1. Al(CH3CH(CH2)CH3)Br adsorbed on Al-terminated γ-TiAl(110): rev-vdW-DF2 shortest bond from adsorbate Al to surface Ti 2.67 Å, shortest bond from adsorbate Al to surface Al 2.85 Å, shortest bond from adsorbate Br to surface Al 2.53 Å, Al-Br bond length within the adsorbate 2.62 Å, Al-C bond length within the adsorbate 2.00 Å, longest C-C bond length within the adsorbate 1.54 Å
2. AlHF(ads) on Al3Ti(110) with Al termination: rev-vdW-DF2 shortest bond from adsorbate Al to surface Ti 2.67 Å, shortest bond from adsorbate Al to surface Al 2.81 Å, shortest bond from adsorbate F to surface Al 1.89 Å, Al-F bond length within the adsorbate 1.88 Å, Al-H bond length within the adsorbate 1.60 Å
3. AlCl3(ads) on clean Ti(0001), not dissociated, surface concentration 0.84E14 cm-2: rev-vdW-DF2 (remark: the program warned about an electronic state; may include a change of the slab's magnetic state; at best metastable, as a reacted form is lower in r2SCAN+rVV10) shortest bond from adsorbate Al to surface Ti 2.48 Å